First-principles data

TASK predicts that an O-vacancy center (2 adjacent O exchanged for 2 N) near the interface in model 2 of the all-amorphous SiO₂-on-InGaZnO₄ heterostructure (within non-crystalline InGaZnO₄, 3.2 Å from interface no. 1) (remark: one site in one model; one charge is only metastable; the glass itself may hold the carrier; involves a charge at which two N have bonded as N2 or its anion; the defect moves or rebonds away from this site; a nearby site is lower; a lower state of another sort isn't counted; includes a wider rearrangement of the stack; an unsure charge correction; the same calculation in HSE06 missed its lab check) has a +6/+5 trap level above the valence band edge of amorphous InGaZnO₄ of 3.34 eV.